Simulation summary

compound	system	functional	remark	surface segregation energy of a substitutional solute from bulk CuAl2 onto the CuAl2 fracture surface (< 0 when bound) [eV]
Co replacing Cu at the coincident-site interface formed by Al-terminated θ-CuAl2(001) and Ta-terminated WC-type TaN(0001)	one solute atom per 1.08 nm², matched at 3:15 surface cells, rotated by 15°, TaN strained by 0.1% and -3.7%	DFT (r2SCAN)	not checked against measurements; an idealized interface, with no sites tried inside the TaN; the host has moments that may be an artifact; the conductor would break within itself first; the fracture surfaces are metastable	-0.24